DFT results

Crystal & Case & Theory & Remark & Result \\
\hline
Ag at the Mo/TaN coincidence phase boundary, (110) plane of Mo against the Ta-terminated (0001) plane of WC-type TaN & A = 1.05 nm² per solute, coincidence lattice of 15:14 surface meshes, azimuthal rotation 0.4°, TaN strained by 1.4% and -0.7% & PBEsol & the same calculation in r2SCAN missed its lab check; an idealized interface, with no sites tried inside the TaN & Rice-Wang embrittlement energy per solute atom, signed negative for embrittlers and positive for cohesion enhancers, solute ending up on the Mo fracture surface -1.20 eV \\
amorphous HfO2 with 6.7 OH per nm² & reaction O-H* + Si2Cl6 → O-Si(SiCl3)Cl2* + HCl (first ligand exchange; SiCl3 = trichlorosilyl), 1.19 nm² cell & HSE06-D3(BJ)//r²SCAN+rVV10 & one patch of a glass that a learned potential made; other bonds change too & computed E_gap (thin slab, incl. surface states, after reaction, any gas product removed) 5.26 eV; vacuum-referenced highest occupied level of the reacted slab once any volatile product has desorbed -6.76 eV; energy of the slab's lowest unoccupied state relative to the vacuum level after reaction and removal of any gas-phase product -1.50 eV \\